InTaF₆ in #148 by hybrid DFT (HSE06) (remark: doubtful) -> effective mass of electrons 2.50 m₀